{"formula": "sinoite (disilicon dinitride oxide)", "case": "nearest-neighbor Al_{Si}–Al_{Si} pair, charge +1, spin 3/2, about C1 symmetry, nucleus: Al with 1 O at 1.68 Å and 3 N at 1.80 to 1.90 Å, part of the defect, 1.86 Å from the atom with the most spin", "xc": "r2SCAN on HSE06 geometries", "local spin population from Voronoi analysis [electrons]": -0.004}
{"formula": "diamond cubic Si", "sg": "Fd-3m", "case": "Be on Si's site, charge -1, spin 1/2, about Cs symmetry, nucleus: Si with 4 Si at 2.36 to 2.37 Å, 2.36 Å from the atom with the most spin, mean of 2 alike", "xc": "r2SCAN on HSE06 geometries", "remark": "probably depends on the cell's size", "local spin population from Voronoi analysis [electrons]": 0.017}
{"formula": "m-zirconium dioxide", "case": "nearest-neighbor Sr_{Zr}–C_{O} pair, charge -1, spin 1/2, on the O site with 3 Zr at a mean 2.09 Å, about C1 symmetry, nucleus: O with 3 Zr at 2.04 to 2.16 Å, 2.73 Å from the atom with the most spin", "xc": "r2SCAN on HSE06 geometries", "local spin population from Voronoi analysis [electrons]": 0.033}
{"formula": "InP (indium phosphide)", "case": "nearest-neighbor H_{i}–Si_{In} pair, charge +1, spin 1/2, about C3v symmetry, nucleus: In with 4 P at 2.54 to 2.55 Å, 2.55 Å from the atom with the most spin, mean of 3 alike", "xc": "PBEsol on HSE06 geometries", "remark": "this charge is never the stable one", "local spin population from Voronoi analysis [electrons]": 0.006}
{"formula": "C", "sg": "Fd-3m", "case": "W on C's site, charge +1, spin 1/2, about D2d symmetry, nucleus: W with 12 C at 1.86 to 2.60 Å, part of the defect and with the most spin", "xc": "r2SCAN on HSE06 geometries", "local spin population from Voronoi analysis [electrons]": 0.678}
{"formula": "HfZrO4", "sg": "Pc", "case": "C on O's site next to Ti on Hf's site, polar orthorhombic phase, Hf and Zr in alternate (001) planes, charge +1, spin 1/2, on the O site with 2 Hf and 1 Zr at a mean 2.11 Å, about C1 symmetry, nucleus: Hf with 6 O at 2.10 to 2.29 Å and 1 C at 2.29 Å, 2.29 Å from the atom with the most spin", "xc": "HSE06", "remark": "this charge is never the stable one", "local spin population from Voronoi analysis [electrons]": 0.055, "integrated s spin density inside the atomic PAW sphere [electrons]": 0.002, "p-orbital spin population in the atom's PAW sphere [electrons]": 0.004, "d contribution to the site's PAW-sphere spin magnetisation [electrons]": 0.041}
{"formula": "monoclinic hafnia", "case": "nearest-neighbor Sc_{Hf}–F_{O} pair, charge -1, spin 1/2, on the O site with 3 Hf at a mean 2.08 Å, about C1 symmetry, nucleus: Sc with 6 O at 2.05 to 2.31 Å and 1 F at 2.19 Å, part of the defect, 4.21 Å from the atom with the most spin", "xc": "r2SCAN on HSE06 geometries", "local spin population from Voronoi analysis [electrons]": 0.002}
{"formula": "4H-silicon carbide", "case": "Nb_{Si} defect, 4H polytype, charge -1, spin 1, on the quasi-cubic site of Si, about C3v symmetry, nucleus: Si with 4 C at 1.85 to 1.91 Å, 3.3 Å from the atom with the most spin, mean of 3 alike", "xc": "r2SCAN on HSE06 geometries", "local spin population from Voronoi analysis [electrons]": 0.018}
{"formula": "AlN (aluminum nitride)", "case": "nearest-neighbor Hf_{Al}–Ge_{Al} pair, charge +1, spin 1/2, about C1 symmetry, nucleus: Hf with 4 N at 2.02 to 2.08 Å, part of the defect, 2.89 Å from the atom with the most spin", "xc": "r2SCAN on HSE06 geometries", "remark": "this charge is never the stable one", "local spin population from Voronoi analysis [electrons]": 0.183}
{"formula": "cubic Y2O3", "sg": "Ia-3", "case": "Si on Y's site, charge 0, spin 1/2, on the Y site with 6 O at a mean 2.28 Å, about C1 symmetry, nucleus: Y with 6 O at 2.20 to 2.65 Å, with the most spin", "xc": "HSE06", "remark": "this charge is never the stable one", "local spin population from Voronoi analysis [electrons]": 0.234, "integrated s spin density inside the atomic PAW sphere [electrons]": 0.018, "p-orbital spin population in the atom's PAW sphere [electrons]": 0.035, "d contribution to the site's PAW-sphere spin magnetisation [electrons]": 0.101, "f-orbital spin population in the atom's PAW sphere [electrons]": 0.002}
{"formula": "zinc-blende GaP", "sg": "F-43m", "case": "N on P's site next to a vacancy of P, charge 0, spin 1/2, about C1 symmetry, nucleus: Ga with 4 P at 2.36 to 2.37 Å, 3.93 Å from the atom with the most spin", "xc": "HSE06", "remark": "this charge is never the stable one", "local spin population from Voronoi analysis [electrons]": 0.019, "integrated s spin density inside the atomic PAW sphere [electrons]": 0.005, "p-orbital spin population in the atom's PAW sphere [electrons]": 0.008, "d contribution to the site's PAW-sphere spin magnetisation [electrons]": 0.003}
{"formula": "tetragonal STO", "case": "Pd_{Ti} defect, charge -1, spin 1/2, about C1 symmetry, nucleus: Pd with 6 O at 1.99 to 2.13 Å, part of the defect and with the most spin", "xc": "r2SCAN on HSE06 geometries", "remark": "some of the distortion may be the host's own", "local spin population from Voronoi analysis [electrons]": 0.610}
{"formula": "hexagonal lanthana", "sg": "No. 164", "case": "nearest-neighbor V_{O}–Al_{La} pair, charge -1, spin 1/2, on the O site with 4 La at a mean 2.39 Å, about Cs symmetry, nucleus: La with 6 O at 2.38 to 2.84 Å, with the most spin, mean of 2 alike", "xc": "DD-PBE0 on HSE06 geometries", "local spin population from Voronoi analysis [electrons]": 0.168}
{"formula": "zinc-blende SiGe", "case": "Mn_{Si} defect, an ordered alloy, charge -1, spin 2, about Cs symmetry, nucleus: Mn with 4 Ge at 2.46 to 2.52 Å, part of the defect and with the most spin", "xc": "HSE06", "remark": "may be spin-contaminated", "local spin population from Voronoi analysis [electrons]": 4.465, "integrated s spin density inside the atomic PAW sphere [electrons]": 0.041, "p-orbital spin population in the atom's PAW sphere [electrons]": 0.048, "d contribution to the site's PAW-sphere spin magnetisation [electrons]": 4.071}
{"formula": "HfSiO4", "sg": "I41/amd", "case": "Sn on Hf's site, charge +1, spin 1/2, about C1 symmetry, nucleus: Sn with 7 O at 2.04 to 2.22 Å, part of the defect, 2.81 Å from the atom with the most spin", "xc": "DD-PBE0 on HSE06 geometries", "local spin population from Voronoi analysis [electrons]": -0.002}
{"formula": "β-silicon nitride", "case": "nearest-neighbor V_{N}–Hf_{Si} pair, charge -2, spin 1/2, on the N site with 3 Si at a mean 1.74 Å, about Cs symmetry, nucleus: Hf with 3 N at 2.06 to 2.07 Å, part of the defect and with the most spin", "xc": "PBEsol on HSE06 geometries", "local spin population from Voronoi analysis [electrons]": 0.421}